Within DFT (PBEsol), CuAl2SbSe2 (space group I-4m2) is found to have a volume of 23.9 Å³ per atom.